{"formula": "cuprite Cu2O", "case": "N at the O position", "xc": "r2SCAN", "transition level above valence band (0/-1) [eV]": 0.25}
{"formula": "BaSr3F8", "sg": "Pm-3m", "case": "V on Sr's site", "xc": "HSE06", "transition level above valence band (+3/+2) [eV]": 0.73, "transition level below conduction band (+3/+2) [eV]": 7.89, "transition level above valence band (+2/+1) [eV]": 2.32, "transition level below conduction band (+2/+1) [eV]": 6.30, "transition level above valence band (+1/0) [eV]": 5.34, "transition level below conduction band (+1/0) [eV]": 3.28}
{"formula": "MgCd4Te5", "sg": "I-4m2", "case": "N at the Te position, 4f site at (0, 0.5, 0.05)", "xc": "HSE06", "transition level above valence band (+1/0) [eV]": 0.03, "transition level below conduction band (+1/0) [eV]": 1.83, "transition level above valence band (0/-1) [eV]": 0.07, "transition level below conduction band (0/-1) [eV]": 1.79}
{"formula": "PtN2S2", "sg": "C2/m", "case": "S vacancy", "xc": "DD-RSH-CAM", "transition level above valence band (-1/-2) [eV]": 2.80, "transition level below conduction band (-1/-2) [eV]": 0.28}